| Compound | Symmetry | Method | Result |
|---|---|---|---|
| K4La3NpTe8 | R-3m | r2SCAN+rVV10 | average volume of potassium atoms by Bader partitioning 22.6 Å^3; average volume of lanthanum atoms by Bader partitioning 23.8 Å^3; average volume of neptunium atoms by Bader partitioning 24.5 Å^3; average volume of tellurium atoms by Bader partitioning 52.7 Å^3 |
| CsKAgI3 | P21/m | r2SCAN+rVV10 | modulus of the potassium nuclear quadrupole coupling e²Qq/h 0.419 MHz; highest ν_NQR(K) 0.224 MHz; EFG Vzz (Ag) -1.68 ×10²¹ V/m²; Ag quadrupolar asymmetry parameter ηQ 0.67 |
| TaNiP8 | P-31c | DFT (r2SCAN) | EFG Vzz (Ta) 4.10 ×10²¹ V/m²; Ta quadrupolar asymmetry parameter ηQ 0.00; modulus of the tantalum nuclear quadrupole coupling e²Qq/h 314 MHz; highest ν_NQR(Ta) 67.4 MHz; EFG Vzz (Ni) 0.21 ×10²¹ V/m²; Ni quadrupolar asymmetry parameter ηQ 0.00 |
| W3MoTe2Se6 | P3m1 | r2SCAN+rVV10 | band gap pressure coefficient 58.9 meV/GPa; calculated V(dE_g/dV) -2.26 eV; calculated hydrostatic deformation potential of the lowest direct gap (dE/d ln V) -2.26 eV; K 38.3 GPa |
| BiSnTe2 | Cmcm | r2SCAN+rVV10 | ε″ (interband, 3 eV) 12; ε″ (interband, 5 eV) 2.8 |
| K2V3Br8 | C2/m | r2SCAN+U+rVV10 | Curie–Weiss temperature -5.2 K |
| Rb3Sc2HfTe6 | C2/m | r2SCAN+rVV10 | number of 4p electrons per rubidium atom in filled states 6.0; normalized first moment of the occupied Rb 4p projected density of states about EF -13.02 eV; number of 3d electrons per scandium atom in filled states 1.7; normalized first moment of the occupied Sc 3d projected density of states about EF -3.14 eV; number of 5d electrons per hafnium atom in filled states 2.8; number of 5s electrons per tellurium atom in filled states 1.8 |
| Bi4CuTe7 | P-3m1 | r2SCAN+rVV10 | calculated Eg 0.00 eV |